compound & symmetry & system & method & remark & result \\
\hline
SmIr$_3$B & Pm-3m, no. 221 & (001)-plane biaxial strain: -0.75% & GGA-PBEsol & - & atomic volume 15 Å^3/atom \\
Y5NiSe4 & I4/m & +0.8% biaxial strain in the (001) plane & LDA & - & DOS within ~0.2 eV of E$_F$ 0.719 states/eV per atom \\
FeCo$_2$Al$_4$ & I4/mmm, no. 139 & - & GGA-PBEsol & - & DOS within ~0.2 eV of E$_F$ 0.444 states/eV per atom; spin polarization near E$_F$ 7.05 %; arithmetic mean of the Voigt and Reuss shear moduli 103.5 GPa; polycrystalline Young's modulus (Hill) 255.8 GPa; elastic modulus C$_{11}$ 292.5 GPa; elastic modulus C$_{12}$ 98.52 GPa \\
Ba$_2$AlO$_4$ & I4/mmm, no. 139 & - & HSE06 & - & elastic modulus C$_{33}$ 150.7 GPa; elastic modulus C$_{44}$ 40.05 GPa; Poisson's ratio (Hill) 0.281; polycrystalline longitudinal elastic wave velocity v$_l$ 5.167 km s⁻¹; aggregate shear-wave velocity V$_S$ 2.854 km s⁻¹; Debye characteristic temperature from elastic data 387.6 K \\
LuMn$_2$Sn$_2$ & I4/mmm, no. 139 & lattice fixed to that of LuMn$_2$Ge$_2$ & vdW-DF2 & - & magnetic moment per atom 0.8 μB per atom \\
ordered Zr$_{0.75}$Ti$_{0.25}$O$_2$ & P-43m, no. 215 & - & TM & doubtful & electron effective mass m* 2.78 m_0 \\
Ta7Ni6 & R-3m & - & AM05 & - & DOS within ~0.4 eV of E$_F$ 0.926 states/eV per atom \\
Ba2SrWO6 & C2/m & - & HSE06 & - & calculated bandgap 4.3 eV \\